amorphous SiO2 with 4.1 OH/nm², band of the torsion of OH bonded to Si (2 modes per cell) at the reacting site before the step O-H* + O-MoCl4* → (O)2MoCl3* + HCl (earlier: MoCl5 binds at O-H and loses Cl as HCl), cell covering 1.5 square nanometres by r2SCAN+rVV10 (remark: not checked against measurements; one small patch, and a learned potential made the glass) → IR intensity per cell with the field normal to the surface 15 km/mol
otherwise H-passivated Si(001)-(2×1) surface, band of the wag of SiH2 bonded to Cl and Ge (one mode per cell) at the reacting site after the step SiH2Cl2(g) → SiH2Cl* + Cl* (at neighbouring atoms of two dimers in one row (bare Ge and bare Ge)), cell covering 2.4 square nanometres by DFT-PBEsol (remark: not checked against measurements; the product may have lower forms; rough, from few k-points) → IR intensity per cell summed over both in-plane directions 230 km/mol